DFT results

We ran r²SCAN on a (100)-oriented surface of tetragonal MgTiZn [P4/nmm] (film 7.9 angstroms in thickness) and found that its density of states within about 0.2 eV of the Fermi energy is 0.766 states/eV per atom. When a (101̄0)-oriented surface of rhombohedral Au₂AgZn [R3̄m] (film 8.4 angstroms in thickness) is calculated with r2SCAN+SOC (remark: doubtful: the cells may differ in a second way, such as a distortion that only some of them made, so their differences needn't come from the stated change), the density of states within about 0.2 eV of the Fermi energy is 0.267 states/eV per atom. When tetragonal CaScAu₄ [P4/mmm] is calculated with TM, the density of states within about 0.2 eV of the Fermi energy is 0.466 states/eV per atom. We ran HSE on IrCu8 [I4/mmm] and found that its density of states within about 0.2 eV of the Fermi energy is 0.269 states/eV per atom. We ran BEEF-vdW on a (10-10) film of YRhZn (about 12 Å thick (on the ordered crystal's own axes), with Co for the outermost Rh) and found that its density of states within about 0.2 eV of the Fermi energy is 0.485 states/eV per atom. We ran r²SCAN on a (100)-oriented surface of tetragonal IrPt [P4/nmm] (film 5.5 angstroms in thickness) and found that its density of states within about 0.2 eV of the Fermi energy is 1.038 states/eV per atom. When a film, in (100) orientation, of MgRuGa (about 10 Å thick, orientation given in the ordered crystal's axes, with indium in place of the outermost gallium) is calculated with r²SCAN, the density of states within about 0.2 eV of the Fermi energy is 0.693 states/eV per atom. We ran TM on the (010) surface of ZrWMoN2 [Cc] (10.4 Å film) and found that its density of states within about 0.2 eV of the Fermi energy is 0.461 states/eV per atom. We ran r2SCAN+SOC on a (112̄0)-oriented surface of trigonal Mg₂ScPd₂ [P3̄m1] (film 9.0 angstroms in thickness) and found that its density of states within about 0.2 eV of the Fermi energy is 0.554 states/eV per atom. When tetragonal ZrVAg [P4/nmm] is calculated with MS-B86bl, the density of states within about 0.2 eV of the Fermi energy is 0.858 states/eV per atom. When a (110)-oriented surface of tetragonal VPt₈ [I4/mmm] (film 5.9 angstroms in thickness) is calculated with r²SCAN, the density of states within about 0.2 eV of the Fermi energy is 0.871 states/eV per atom. We ran HISS on a (100)-oriented surface of monoclinic Pd₂Au₆Al [C2/m] (film 21.1 angstroms in thickness) and found that its density of states within about 0.2 eV of the Fermi energy is 0.239 states/eV per atom. We ran GGA-PBEsol on tetragonal Ca₅Ag [P4/mmm] and found that its density of states within about 0.2 eV of the Fermi energy is 1.052 states/eV per atom. When a film, in (100) orientation, of Rh₂Ge (approximately 11 Å thick, with Au on the outermost Rh sites) is calculated with GGA-PBEsol, the density of states within about 0.2 eV of the Fermi energy is 0.732 states/eV per atom. We ran DFT-LDA on a (0001)-oriented surface of rhombohedral Ca₂Y₂Au₃ [R3̄m] (film 16.3 angstroms in thickness) and found that its density of states within about 0.2 eV of the Fermi energy is 0.780 states/eV per atom. When a (101̄0)-oriented surface of B8 aluminium phosphide (film 18.6 angstroms in thickness) is calculated with MGGAC, the density of states within about 0.2 eV of the Fermi energy is 0.108 states/eV per atom. We ran WC on a film, in (110) orientation, of Ca₃Pd₂Au (slab thickness of about 7 Å) and found that its density of states within about 0.2 eV of the Fermi energy is 0.311 states/eV per atom. When SrIrBN [P4/nmm] is calculated with optB88-vdW, the density of states within about 0.2 eV of the Fermi energy is 0.424 states/eV per atom. When HfTiTe4 [P2/m] is calculated with optB88-vdW, the density of states within about 0.2 eV of the Fermi energy is 0.376 states/eV per atom, the VRH shear modulus G is 18.44 GPa, the Young's modulus E in the Hill approximation is 45.82 GPa and the Poisson's ratio (Hill) is 0.242. We ran GGA-PBEsol on a (110)-oriented surface of tetragonal BaYPt₂ [P4/mmm] (film 10.1 angstroms in thickness) (remark: doubtful) and found that its density of states within about 0.2 eV of the Fermi energy is 0.488 states/eV per atom. We ran r²SCAN on a (112̄0)-oriented surface of trigonal YGa₃Al₂ [P3̄m1] (film 4.5 angstroms in thickness) (remark: doubtful) and found that its density of states within about 0.2 eV of the Fermi energy is 0.579 states/eV per atom. When the (110) surface of LaY5Al4 [P4/mmm] (10.0 Å film) is calculated with r2SCAN+SOC (remark: doubtful), the density of states within about 0.2 eV of the Fermi energy is 0.737 states/eV per atom. When a (100)-oriented surface of tetragonal SnTe₃ [P4/nmm] (film 6.6 angstroms in thickness) is calculated with r²SCAN, the density of states within about 0.2 eV of the Fermi energy is 0.310 states/eV per atom. We ran GGA-PBEsol on a (100)-oriented surface of tetragonal ScPd₂In₇ [I4/mmm] (film 6.8 angstroms in thickness) and found that its density of states within about 0.2 eV of the Fermi energy is 0.632 states/eV per atom.